Simulation summary

formula & symmetry & functional & result & experimental value \\
\hline
HfZrSi2O8 & I-4m2, #119 & DFT (r2SCAN) & ordinary index of refraction no (E ⊥ c) 1.930; index of refraction for c-polarized light 1.981 & - \\
ferroelectric orthorhombic zirconia & - & DFT (r2SCAN) & refractive index na (E ∥ a) 2.218; refractive index nb (E ∥ b) 2.286; index of refraction for c-polarized light 2.230 & ZrO2 (phase not stated): refractive index 2.19 (average index), refractive index 2.05 (at 525 nm, approximate, for 500-550 nm) \\
magnesium cadmium selenide Mg2CdSe3 & Cc, #9 & DFT (r2SCAN) & refractive index nb (E ∥ b) 2.194; refractive index with the optical electric field at polar angle 83° from the z-axis and azimuthal angle 180° from the x-axis 2.196; refractive index with the optical electric field at polar angle 7° from the z-axis and azimuthal angle 0° from the x-axis 2.200 & - \\
Bi2OS2 & Cmc21, #36 & DFT (r2SCAN) & refractive index na (E ∥ a) 3.369; refractive index nb (E ∥ b) 3.151; index of refraction for c-polarized light 2.925 & - \\